## Si–O bond cleavage in Si(OH)$_3$-OSiH$_3$ (SiO$_2$ cluster model) by two HF molecules in aqueous solution, 3 extra explicit H2O, [preassociated etchant] = 1 M, associative mechanism
ωB97M-V/C-PCM//B3LYP-D4 results
remark: this method missed its lab check; the change with temperature is unreliable
log10 of the Eyring rate constant per bond (s⁻¹) at 80 °C and 1 M preassociated etchant: 1.3

## reaction Si(SiH$_3$)F$_2$-SiH$_3$ + HF (Si-Si cleavage, aqueous, Si cluster model), with 2 extra explicit water molecules and 1 M etchant, via an associative route
DLPNO-CCSD(T)/CBS//B3LYP-D4 plus ωB97M-V/SMD solvation results
remark: this method missed its lab check; the change with temperature is unreliable
lg(k/s⁻¹) per bond from Eyring theory at 80 °C and c(etchant) = 1 mol/L: -4.1

## aqueous cleavage of the Si-O bond of SiH2(OSiH3)-OSiH3 (a cluster model of hydrogen silsesquioxane) by acid hydrolysis with H3O⁺, with 3 extra explicit water molecules and 1 M etchant, via an associative route
PBE0-D3(BJ)/SMD//B3LYP-D4 results
remark: this method missed its lab check; the change with temperature is unreliable; probably too high, as the hydronium must stay beside the bond
lg(k/s⁻¹) per bond from Eyring theory at 80 °C and c(etchant) = 1 mol/L: -0.5
lg(k/s⁻¹) per bond from Eyring theory at 160 °C and c(etchant) = 1 mol/L: 0.2

## reaction of the F⁻ anion with Si(OH)$_3$–OSiH$_3$ (model compound for SiO$_2$) that cleaves the Si–O linkage in water, with 4 extra explicit water molecules and 1 M etchant, via an associative route
r²SCAN-D4/SMD//B3LYP-D4 results
remark: this method missed its lab check; the change with temperature is unreliable
lg(k/s⁻¹) per bond from Eyring theory at 80 °C and c(etchant) = 1 mol/L: 4.3

## cleavage of the Ga–Sb bond by HCl in water for the Ga(OH)$_2$(H$_2$O)-SbH$_2$ cluster model of GaSb, extra explicit H2O: 3, etchant: 1 mol/L, preassociated, pathway: metal binds incoming ligand first
ωB97M-V/C-PCM//B3LYP-D4 results
remark: this method missed its lab check; the change with temperature is unreliable; the metal has fewer neighbors than in many solids, so may react far more easily than its film; the metal may hold too few waters; ωB97M-V's barriers on metals are below measured ones
log10 of the Eyring rate constant per bond (s⁻¹) at 80 °C and 1 M preassociated etchant: -4.0

## aqueous cleavage of the Si-O bond of Si(OH)-O at a bridgehead of the cage Si(OSiH2O)3SiH (a cluster model of SiO2) by H3PO4, with 3 extra explicit water molecules and 1 M etchant, via an associative route
r²SCAN-D4/SMD//B3LYP-D4 results
remark: this method missed its lab check; the change with temperature is unreliable
lg(k/s⁻¹) per bond from Eyring theory at 80 °C and c(etchant) = 1 mol/L: 1.2
lg(k/s⁻¹) per bond from Eyring theory at 160 °C and c(etchant) = 1 mol/L: 1.1

## water-induced Si–N bond scission in aqueous Si(OH)$_3$-N(CH$_3$)$_2$ (a molecular model of SiCN), pure water, 3 explicit water molecules added, via the associative pathway
PBE0-D3(BJ)/SMD//B3LYP-D4 results
remark: this method missed its lab check; the change with temperature is unreliable; ωB97M-V's Si-N barriers are far below those from measured etch rates
log10 of the Eyring rate constant per bond (s⁻¹) in pure water at 80 °C: 4.3
log10 of the Eyring rate constant per bond (s⁻¹) in pure water at 160 °C: 4.1

## the aqueous cleavage of the Si-N bond of Si(NH2)3-NH2 (a cluster model of silicon nitride) by NH2O⁻, 3 further explicit waters, etchant at 1 mol/L, associative path
ωB97M-V/C-PCM//B3LYP-D4 results
remark: this method missed its lab check; the change with temperature is unreliable; ωB97M-V's Si-N barriers are far below those from measured etch rates
lg(k/s⁻¹) per bond from Eyring theory at 80 °C and c(etchant) = 1 mol/L: 3.3

## the aqueous cleavage of the Si-O bond of Si(OSiH3)(OH)2-OH (a cluster model of SiO2) by HF, 3 further explicit waters, etchant at 1 mol/L, associative path
PBE0-D3(BJ)/SMD//B3LYP-D4 results
remark: this method missed its lab check; the change with temperature is unreliable
lg(k/s⁻¹) per bond from Eyring theory at 80 °C and c(etchant) = 1 mol/L: 2.9

## H$_3$O⁺-assisted hydrolysis of the Ta–N bond of TaO(OH)$_2$-NHTaO(OH)$_2$ (a model cluster for the oxidized tantalum nitride surface) in water, hydrolysis in 1 M etchant with 3 extra explicit solvent waters
PBE0-D3(BJ)/SMD//B3LYP-D4 results
remark: this method missed its lab check; the change with temperature is unreliable; the metal has fewer neighbors than in many solids, so may react far more easily than its film; the metal may hold too few waters; ωB97M-V's barriers on metals are below measured ones; forms with a further bridge, which can be much lower, were left out
lg(k/s⁻¹) per bond from Eyring theory at 80 °C and c(etchant) = 1 mol/L: 7.1
lg(k/s⁻¹) per bond from Eyring theory at 160 °C and c(etchant) = 1 mol/L: 8.2

## aqueous Ge-O scission with H$_2$O$_2$ as the etching species (no O-O cleavage, Ge(OH)F$_2$-OGe(OH)$_3$ cluster for GeO$_2$), with 3 extra explicit water molecules and 1 M etchant, via an associative route
PBE0-D3(BJ)/SMD//B3LYP-D4 results
remark: this method missed its lab check; the change with temperature is unreliable
lg(k/s⁻¹) per bond from Eyring theory at 80 °C and c(etchant) = 1 mol/L: 6.2

## aqueous cleavage of the Hf-O bond of Hf(OH)3-OY(OH)2(H2O) (a cluster model of doped or mixed HfO2) by water, 3 extra explicit H2O, pure water, hydrolysis reaction
LC-ωPBE-D3(BJ)/SMD//B3LYP-D4 results
remark: this method missed its lab check; the change with temperature is unreliable; the metal has fewer neighbors than in many solids, so may react far more easily than its film; the metal may hold too few waters; ωB97M-V's barriers on metals are below measured ones; forms with a further bridge, which can be much lower, were left out
log10 of the Eyring rate constant per bond (s⁻¹) in pure water at 80 °C: 3.6
log10 of the Eyring rate constant per bond (s⁻¹) in pure water at 160 °C: 5.1

## the aqueous cleavage of the Si-N bond of Si(CH3)2(NH2)-NHSiH3 (a cluster model of SiCN) by F⁻, 3 further explicit waters, etchant at 1 mol/L, associative path
r²SCAN-D4/SMD//B3LYP-D4 results
remark: this method missed its lab check; the change with temperature is unreliable; ωB97M-V's Si-N barriers are far below those from measured etch rates
lg(k/s⁻¹) per bond from Eyring theory at 80 °C and c(etchant) = 1 mol/L: -1.5

## the aqueous cleavage of the Si-O bond of Si(C3H7)(OH)2-OSiH3 (a cluster model of a low-k film or a silane's monolayer) by OH⁻, 3 further explicit waters, etchant at 1 mol/L, associative path
LC-ωPBE-D3(BJ)/SMD//B3LYP-D4 results
remark: this method missed its lab check; the change with temperature is unreliable
lg(k/s⁻¹) per bond from Eyring theory at 80 °C and c(etchant) = 1 mol/L: 2.5

## H$_3$O⁺-assisted In–As bond oxidation by H$_2$O$_2$ in aqueous solution for the In(OH)$_2$(H$_2$O)-AsH$_2$ cluster model of InAs, 3 extra explicit H2O, preassociated etchant at 1 mol/L, multistep oxidation
LC-ωPBE-D3(BJ)/SMD//B3LYP-D4 results
remark: this method missed its lab check; the change with temperature is unreliable; B3LYP-D4 and ωB97M-V disagree, so the saddle may be misplaced; the metal has fewer neighbors than in many solids, so may react far more easily than its film; the metal may hold too few waters; ωB97M-V's barriers on metals are below measured ones
log10 of the Eyring rate constant per bond (s⁻¹) at 80 °C and 1 M preassociated etchant: -7.4

## cleavage of the Si–N bond by HF in water for the Si(NH$_2$)$_3$-N(CH$_3$)SiH$_3$ cluster model of SiCN, with 3 extra explicit water molecules and 1 M etchant, via an associative route
r²SCAN-D4/SMD//B3LYP-D4 results
remark: this method missed its lab check; the change with temperature is unreliable; probably overstates the barrier, as another protonated group would leave first; ωB97M-V's Si-N barriers are far below those from measured etch rates
lg(k/s⁻¹) per bond from Eyring theory at 80 °C and c(etchant) = 1 mol/L: 6.9